3C-SiC (F-43m), Ta atom occupying a C lattice site, charge state +1, off-center Ta, free-carrier scattering neglected; r2SCAN + T-matrix and Boltzmann transport (remark: this method missed its lab check on dopants that give free carriers; the defect's scattering is probably a little low; may not be converged in the phonon mesh); defect density required to reduce the lattice thermal conductivity by 10% at 300 K: 1.1e+18 per cm³; defect density required to reduce the lattice thermal conductivity by 50% at 300 K: 2.3e+19 per cm³
polar orthorhombic (Pca21) ZrO2 with Sr on 3.12% of the cation sites and compensating vacancies on 1.56% of the O sites, clamped to the polar phase's (001) plane at -3% biaxial strain, in its own lowest orientation, one quasi-random Zr31SrO63 cell; r2SCAN+rVV10; mean qB(Sr): 1.59 e; mean qB(Zr): 2.68 e; mean qB(O): -1.34 e
Zr(NEtMe)4 adsorbed on Si(100)-(2×1), with one F on each dimer atom, coverage 0.42 × 10¹⁴ cm⁻², molecular state; HSE06-D3//r2SCAN+rVV10 (remark: not checked against measurements; partly dissociated, with a bond stretched by over 18%; at best metastable, as a reacted form is lower in r2SCAN+rVV10); binding energy to the surface (negative if bound): -1.53 eV
Cu + Cu system (two neutral atoms in free space), pair energy minus the sum of the isolated-atom energies, lowest state found; scalar-relativistic MP2 (remark: not checked against measurements; less sure, as one determinant describes the pair poorly); interatomic potential energy U(r) at r = 1.2 Å: 33.81 eV; interatomic potential energy U(r) at r = 1.3 Å: 19.71 eV
ScCuSi (P-62m), DFT-r2SCAN optimised crystal structure; hybrid DFT (HSE06); ρ₀λ product along a (constant mean free path approximation): 70.7 ×10⁻¹⁶ Ω m²; ρλ along the c axis at constant λ: 29.7 ×10⁻¹⁶ Ω m²; ratio λ/⟨σ⟩ of mean free path to direction-averaged conductivity (constant λ): 48.4 ×10⁻¹⁶ Ω m²
Cu (Fm-3m), cleavage through a sheet of Zr on Cu sites in the (111) plane, 4.52 Zr per nm² or 1 per 4 primitive cells of the plane, neutral cell, cut between atomic planes 2.06 Å apart, with Zr on the relaxed surface after cleaving; DFT (r2SCAN); Bader charge on Zr: 1.38 e; shortest zirconium-copper distance: 2.621 Å; height h_Zr above the highest host surface atom: 0.70 Å
polar Pca2₁ phase of HfO2 with 6.25 cat.% Te, no applied stress, one quasirandom Hf30Te2O64 supercell, lowest-energy route found for polarity inversion of 32 f.u., path unconstrained; HSE06 on r2SCAN+rVV10 geometries (remark: not checked against measurements); barrier height for polarization switching: 62.6 meV per formula unit
gas-phase reaction GaMe2(vinyl) → GaHMe2 + C2H2; r2SCAN-D4//PBE0-D3(BJ) (remark: not checked against measurements); one-step enthalpic barrier at 298 K: 200.8 kJ/mol
Ru5Si3 (Pbam), r2SCAN structure, axes c < a < b; LAK; G/A (ballistic) across (111): 0.540 ×10¹⁵ S/m²
delta-ZnCl2 (100), reaction Zn(acac)* + Cl* → Zn vacancy + ZnCl(acac)(g) at a top Zn atom (originally bonded to 4 Cl), 1.82 nm² slab cell; HSE06-D3(BJ)//r2SCAN+rVV10 (remark: not checked against measurements); energy cost of releasing the etch product from the surface into the gas phase: 2.31 eV
two-atom system of uncharged F and In in free space, head-on impact, CM-frame energies, lowest electronic state obtained; scalar-relativistic ωB97M-V (remark: not checked against measurements); minimum approach distance at an energy of 1000 eV: 0.4801 Å; minimum approach distance at an energy of 3000 eV: 0.3127 Å
C (Fd-3m), F on C's site, net spin 0 μB at charge +1 and 1 μB at charge 0; HISS (remark: such values missed their lab check); Eem for electron capture at q = +1 (vertical, if radiative): 3.76 eV; vertical optical transition energy for electron ionization at q = 0: 4.99 eV; vertical photoluminescence energy for hole capture at charge 0: 1.03 eV; vertical optical transition energy for hole ionization at q = +1: 2.26 eV
a-Al2O3 (7.2 OH/nm²), tricarbonyl(cycloheptatriene)molybdenum adsorbed on a full inhibitor layer of (dimethylamino)trimethylsilane (bound by SiMe3(NMe2) + H* → SiC3H9* + C2H7N; 2.7 per nm²), in-plane cell area 1.11 nm²; optB88-vdW//r2SCAN+rVV10 (remark: not checked against measurements; one patch of a glass that a learned potential made; the slab has a lower form); ΔE_ads for the molecularly adsorbed state (negative = stable): -1.02 eV
initially pristine TiN (100), with 2.8 N per nm² replaced by O, removal of one surface atom as Ti(g), 0.71 nm² slab cell; r2SCAN+rVV10 (remark: not checked against measurements; an upper bound); removal energy at the easiest site found, with any ligands taken from the surface: 7.24 eV
quartz (SiO2) (P3221), Os atom occupying a Si lattice site, N↑ − N↓ equivalent to 1 μB at q = +1 and 0 μB at q = 0; HISS (remark: the spin is unsure; such values missed their lab check); Eem for electron capture at q = +1 (vertical, if radiative): 4.14 eV; vertical optical transition energy for electron ionization at q = 0: 6.53 eV; vertical photoluminescence energy for hole capture at charge 0: 2.44 eV; vertical optical transition energy for hole ionization at q = +1: 4.84 eV
gas-phase dissociative electron attachment e⁻ + AlCl2(StBu) → AlCl2⁻ + StBu; r2SCAN-D4//ωB97X-D3(BJ) (remark: not checked against measurements); reaction threshold energy from thermochemistry at 0 K: 1.59 eV